Computed values

Compound; Symmetry; Theory; Maximum local spin moment [Bohr magnetons]
Ni6V6O20Cl; C2; r2SCAN+rVV10; 1.675